crystal & space group & system & theory & remark & energy of substitution [eV] \\
\hline
Al₃Ga₄As₄Sb₃ & P1 & C_{As} center (site 3 of 4), 1 in 8 & r2SCAN & doubtful & 2.6 \\
Cd₂Mg₂Se₃Te & C2 & Sb_{Se} center (site 2 of 2), 1 in 12 & r2SCAN & - & 2.9 \\
GaSc₃CN & P3̄m1 & Cd_{Ga} center, 1 in 6 & r2SCAN & - & 0.5 \\
RhTaZr₂ & P4/mmm & Hf_{Ta} center, 1 in 8 & PBEsol & - & -0.1 \\
Ir₄MnY₂Si₃ & P4̄m2 & Sc_{Y} center, 1 in 8 & PBEsol & not the ground state & 0.5 \\
SnPb₃S₄ & Amm2 & Br_{S} center (next to 3 Pb and 2 Sn), 1 in 12 & r2SCAN+rVV10 & - & 0.2 \\
Zr4SnSe5Te5 & P3m1 & As substituting for Te (site 5 of 5), 1 in 15 & HSE06+D3(BJ) & - & 1.4 \\
ZrNiSi2 & Cmcm & Al substituting for Ni, 1 in 8 & SOGGA & doubtful: it includes the strain energy of another functional's geometry & 3.3 \\
SrMnSb2 & P4/nmm & Sn substituting for Sb (8-fold site), 1 in 16 & r2SCAN & not the ground state; doubtful & 0.6 \\
211 MAX phase AlTa₂C & - & Co_{Ta} center, 1 in 16 & r2SCAN+rVV10 & - & 2.5 \\
BiAgMg & P4/nmm & S_{Bi} center, 1 in 8 & HSE06 & doubtful: it includes the strain energy of another functional's geometry & -0.5 \\
Sn₂Si₃ & Cm & As_{Sn} center (site 1 of 4), 1 in 12 & r2SCAN+SOC & doubtful: it includes the strain energy of another functional's geometry & 0.5 \\